Calculated properties

| Crystal | Case | Functional | Remark | Result |
|---|---|---|---|---|
| the reaction HfCp(NH)Cl3* → HfCp(NH)Cl2* + Cl* on Hf/N-terminated HfN(100) | - | RPBE//rev-vdW-DF2 | this method puts whole depositions too far uphill | reaction energy with each species adsorbed separately 0.22 eV |
| Ge(111) with one F on each top Ge atom | etch step (*Ge)2GeF2 + Cl2(g) → (*Ge)GeClF2 + *GeCl (Cl2 breaking the Ge-Ge back bond; once the site has reacted with 1 F2), surface unit cell of 1.25 nm² | r2SCAN+rVV10 | not checked against measurements; an adsorbed atom starts beneath the surface; other bonds change too | energy of the product relative to the separated reactants -1.70 eV |
| reaction Hf(CH2)(CH3)Cp2* → Hf(CH3)Cp2* + CH2* on Si-terminated HfSi(210) (axes b < c < a) | - | r2SCAN+rVV10//rev-vdW-DF2 | this method puts whole depositions too far uphill | reaction energy with each species adsorbed separately -0.04 eV |
| OSG (SiCOH) with one methyl group per three Si atoms (modeled as Si30C10O55H30) | reaction Si-O + CH3OH → Si-OCH3 + H-O of one molecule with one Si-O bond, minimum from a search over such bonds | r2SCAN on r2SCAN+rVV10 geometries | the same calculation in r2SCAN+rVV10 missed its lab check on reaction energies; the glass is a bond-switching model | energy of the product minus that of the free molecule plus the empty glass -0.55 eV |
| CH3OH* + I* → CH3O* + HI* over Mo(321) at an I precoverage of 5.4 per nm² | 1.11 nm² surface supercell | rev-vdW-DF2 | not checked against measurements | reaction energy with each species adsorbed separately 0.34 eV |
| CH3CH2OH* → CH2CH2OH* + H* on Ru(0001) already carrying 4.9 × 10¹⁴ C2H5/cm² | 1.02 nm² surface supercell | optB88-vdW//rev-vdW-DF2 | not checked against measurements; the layer has a lower arrangement that the search missed; the search may have missed a lower arrangement of the layer | reaction energy with each species adsorbed separately 0.20 eV |
| reaction Al(CH3)3* → Al(CH3)2* + CH3* on Al-terminated RuAl(100) precovered with 2.5 acac per nm² | 1.61 nm² cell, acac: acetylacetonate | RPBE//rev-vdW-DF2 | this method puts whole depositions too far uphill | reaction energy with each species adsorbed separately 0.31 eV |
| scission of surface-bound CHCCCHCO into surface-bound CHCCCH and CO on Rh(100) | - | r2SCAN+rVV10//rev-vdW-DF2 | not checked against measurements | reaction energy with each species adsorbed separately -0.85 eV |
| clean InP (110) | reaction As (adatom) + P (top layer) → As (top layer) + P (adatom) (an adatom's exchange into the top layer), surface cell area 1.47 nm² | RPBE//r2SCAN+rVV10 | not checked against measurements | Δ_rE 0.16 eV |
| SiHCl3* → SiHCl2* + Cl* on Br-precovered, Si-terminated NbSi2(10-12) (6.5 Br/nm²) | 1.53 nm² surface supercell | RPBE//rev-vdW-DF2 | not checked against measurements; the surface itself rearranges | reaction energy with each species adsorbed separately 1.82 eV |
| OH-on-Ga, H-on-As terminated GaAs(110) at one adsorbate per top atom | etch step *Ga + *AsH + HF(g) + NH3(g) → *Ga-F + *AsH-H + NH3(g) (HF splitting its H-F bond over Ga and AsH, with NH3 as the proton's relay), surface unit cell of 1.35 nm² | r2SCAN+rVV10 | not checked against measurements; an adsorbed atom ends beneath the surface; the surface is metastable, as it has a lower form | ΔE_rxn (separated reactants → separated products, most favourable site found) -0.24 eV |
| AlN(10-10), with one OH on each top Al and one H on each top N | etch step *NH + HI(g) → I (held as an anion, near the surface but with no covalent bond to it) + *NH-H (HI splitting its H-I bond), 0.93 nm² cell | HSE06-D3(BJ)//r2SCAN+rVV10 | not checked against measurements; other bonds change too; the surface is metastable, as it has a lower form | energy change on forming the product from the separated reactants -1.08 eV |
| amorphous-phase ZrSiO4 | reaction Si-O + H2 → Si-H + H-O of one molecule with one Si-O bond, attack on Si bonded to 4 O, cleaving one typical 1.64 Å bond to O that bridges 2 Si at 120° | r2SCAN on r2SCAN+rVV10 geometries | the same calculation in r2SCAN+rVV10 missed its lab check on reaction energies; a learned potential made the glass; other bonds change too; the search is unsure in glasses with a metal | energy of the product minus that of the free molecule plus the empty glass 1.82 eV |
| amorphous Hf2Si2O5N2 | reaction Hf-N + H2 → Hf-H + H-N of one molecule with one Hf-N bond, at one 2.46 Å bond picked as typical, with the attacked Hf bonded to 5 O and 3 N, and the leaving N to 1 Si and 3 Hf at angles of 94°, 94° and 127° to the bond | rev-vdW-DF2 on r2SCAN+rVV10 geometries | the same calculation in r2SCAN+rVV10 missed its lab check on reaction energies; a learned potential made the glass; other bonds change too; the search is unsure in glasses with a metal | energy of the product minus that of the free molecule plus the empty glass 1.30 eV |
| the reaction Ti(CH3)2Cp2* + H* → Ti(CH3)2(Cp)* + CpH* on Si/Ti-terminated Ti5Si3(0001) | - | RPBE//rev-vdW-DF2 | this method puts whole depositions too far uphill; the program warned about an electronic state | reaction energy with each species adsorbed separately -0.08 eV |
| amorphous-phase Zn2SiO4 | reaction Si-O + CH3OH → Si-OCH3 + H-O of one molecule with one Si-O bond, local environment of one typical 1.62 Å bond: 4 O around the attacked Si, 1 Si and 2 Zn around the leaving O, whose remaining bonds make 120° and 141° with that bond | r2SCAN on r2SCAN+rVV10 geometries | the same calculation in r2SCAN+rVV10 missed its lab check on reaction energies; a learned potential made the glass; other bonds change too; the search is unsure in glasses with a metal | energy of the product minus that of the free molecule plus the empty glass 2.05 eV |
| Ta(CH3O)(NH2)(ads) → Ta(CH3O)(NH)(ads) + H(ads) on ε-TaN(10-11) (N termination) | - | rev-vdW-DF2 | this method puts whole depositions too far uphill | reaction energy with each species adsorbed separately -0.97 eV |
| otherwise uncovered (110) surface of GaSb | reaction CH3* + H* → CH4(g) (recombinative desorption) at two top atoms that face each other across a trough (Ga-CH3 and Sb-H), surface cell area 1.58 nm² | RPBE//r2SCAN+rVV10 | not checked against measurements | reaction energy including product desorption -1.19 eV; reaction energy ΔE before by-product desorption, products adsorbed -1.06 eV; energy cost of desorbing the gaseous product from the surface -0.13 eV |
| clean Si(111)-2×2 with adatoms | reaction PH2C(CH3)3(g) → PH2* + C(CH3)3* (dissociative adsorption; PH2 goes to the Si rest atom and C(CH3)3 to the Si adatom) at an adatom and the nearest rest atom (bare Si and bare Si), 1.54 nm² cell | HSE06-D3(BJ)//r2SCAN+rVV10 | not checked against measurements | E(product) − E(separated reactants) -2.74 eV |
| the reaction PtF4* → PtF3* + F* on Pt(111) | - | rev-vdW-DF2 | this method puts whole depositions too far uphill | reaction energy with each species adsorbed separately -0.02 eV |
| amorphous-phase Nb2O5 | reaction Nb-O + HBr → Nb-Br + H-O of one molecule with one Nb-O bond, minimum from a search over such bonds | r2SCAN+rVV10 | this method missed its lab check on reaction energies; a learned potential made the glass; the search is unsure in glasses with a metal; the attacked bond doesn't fully break | energy of the product minus that of the free molecule plus the empty glass -1.13 eV |
| decomposition of CHC* into C2* and H* over the Mo/Si-terminated (110) facet of MoSi2 in its tetragonal phase | - | optB88-vdW//rev-vdW-DF2 | not checked against measurements | reaction energy with each species adsorbed separately 0.19 eV |
| the reaction Mo(NH)F4* + H* → Mo(NH)F3* + HF* on Mo/N-terminated β-Mo2N(001) | - | rev-vdW-DF2 | this method puts whole depositions too far uphill | reaction energy with each species adsorbed separately 1.03 eV |
| AlH(CH3)2Cl* + Cu* ⟶ Al(CH3)2Cl* + CuH* on the mixed Al-Cu termination of the η2 phase of CuAl, (001) with axes b < c < a | - | r2SCAN+rVV10//rev-vdW-DF2 | this method puts whole depositions too far uphill | reaction energy with each species adsorbed separately -0.78 eV |